DFT-PBEsol gives ordered TaAs₀.₅P₀.₅ [Pc] a crystallographic density Dx of 11.92 g cm⁻³, a mean distance to the closest neighbouring atom of 2.540 Å, a lattice parameter a of 4.776 Å, a b-axis lattice constant of 4.775 Å, a unit-cell edge length c of 6.193 Å and a lattice angle β of the conventional cell of 112.6 °.

DFT-PBE predicts that a N substitutional on O in magnesia (MgO) [I4/mmm] (under +0.8% of biaxial strain in the (001) plane, 1 in 27) has a lattice parameter a of 3.032 Å, a unit-cell edge length c of 4.244 Å, an average distance from the dopant site to its 6 nearest neighbors of 2.152 Å and a relative variation of the volume per atom of 0.307 %.

PBE+D3(BJ) gives a two-dimensional (2D) nanosheet of hafnium platinum sulfide HfPtS₄ [P2/m] (2 layers) (remark: doubtful: the cells may differ in a second way, such as a distortion that only some of them made, so their differences needn't come from the stated change) an ionisation energy of 6.11 eV.

PW91 predicts that B3 aluminium phosphide (110) (17.4 Å film) has a conduction band minimum below the vacuum level of 4.61 eV.

PW91 predicts that Ge₃SSeTe (010) [Cm] (8.0 Å film) has an E_surf of 0.18 J m-2.

PET-MAD-S 1.6 (machine-learned potential) gives WSnS₂Te₂ [Imm2] (remark: without LO-TO splitting) a top zone-centre optical mode of 401 cm⁻¹.

DFT-PBEsol gives the (110) surface plane of niobium metal (Nb) (9.3 Å film) a N(E) within ~0.2 eV of EF of 1.284 states/eV per atom.

DFT-PBE predicts that Al₅InP₄As₂ [Cm] has a calculated VBM–CBM gap of 1.76 eV.

DFT-r2SCAN gives the (11-20) surface of MgZnO2 [R3m] (6.5 Å film) an E_surf of 1.32 J m-2.

DFT-PBE gives a neutral Hf-on-Ta antisite (site 1 of 2) in HfTa3C4 [R-3m] (32-atom cell) a N(E) within ~0.4 eV of EF of 0.283 states/eV per atom.

mBJ predicts that a Bi substitutional on Pb (next to 6 Se) in ordered PbSe₀.₇₅S₀.₂₅ [Pm3̄m] (1 in 16) has a calculated width of the largest electronic gap close to EF of 0.681 eV and a calculated energy gap between occupied and unoccupied states of 0.000 eV.

DFT-PBEsol gives the (101) surface plane of Pt-Pb compound PtPb₄ [P4/nbm] (4.4 Å film) a mean distance to the closest neighbouring atom of 2.763 Å, a film thickness (nucleus to nucleus) of 3.532 Å and a separation of the closest pair of atoms of 2.740 Å.

PBE+rVV10L+U gives a two-dimensional (2D) nanosheet of chromium trichloride (CrCl₃) a net magnetization of 0.75 μB per atom.

rev-vdW-DF2 gives a sheet of 2H-WS2 [P63/mmc] (1 layer) a formation energy from the elements of -0.90 eV atom⁻¹.

WC gives titanium mononitride (TiN) (remark: doubtful: it includes the strain energy of another functional's geometry) a formation energy from the elements of -1.94 eV atom⁻¹. In the lab, it shows a formation enthalpy of -334 kJ/mol.

HSE06@PBE gives the (001) surface of ZnP2 [P41212] (18.4 Å film) an ionisation energy of 5.46 eV.

HSE06+D3(BJ) predicts that ideal beta-cristobalite germania has a calculated VBM–CBM gap of 4.61 eV. In experiments on GeO2 (rutile, P42/mnm), the band gap is 4.68 eV.

PET-OMat-S (machine-learned potential) predicts that CsCl-type ruthenium monosilicide has a formation energy from the elements of -0.62 eV atom⁻¹. Experimentally, RuSi (phase not stated) has a formation enthalpy of -67 kJ/mol, or -0.347 eV/atom (298 K).

DFT-PBE gives the (112̄0) surface plane of Ti-Cu-Al compound TiCuAl₃ [P3m1] (8.3 Å film) (remark: doubtful: it includes the strain energy of another functional's geometry) an E_surf of 1.29 J m-2.

DFT-PBE gives ilmenite zinc metastannate (0001) (19.1 Å film) a mean distance to the closest neighbouring atom of 2.027 Å, a film thickness (nucleus to nucleus) of 16.94 Å and a separation of the closest pair of atoms of 1.911 Å.

DFT-r2SCAN predicts that N substituting for O in NaReO4 [I41/a] (6.25% N) has a total spin magnetic moment of the cell of 1 μB and a maximum local spin moment of 0.521 μB.

DFT-PBE gives the W-Re compound W₄Re [C2/m] a formation energy from the elements of 0.05 eV atom⁻¹.

DFT-PBE predicts that a two-dimensional (2D) nanosheet of GePtS₂Se₂ has a conduction band minimum below the vacuum level of 4.59 eV.

DFT-r2SCAN predicts that Sb substituting for Se (next to 3 Pt) in Sn2PtS4Se2 [P3m1] (25% Sb) has a calculated energy gap between occupied and unoccupied states of 0.000 eV.